Calculated properties

Ge-doped monoclinic Hf0.5Zr0.5O2 (P21/c) with 6.25% of cation sites substituted, epitaxial constraint: polar phase (001), biaxial strain 0%, orientation of lowest energy for this phase, 1 SQS, Hf15Zr15Ge2O64; r2SCAN+rVV10; monoclinic angle 98.2 degrees; volume per cation site 34.40 Å³; mean in-plane stress (positive if tensile) 2.0 GPa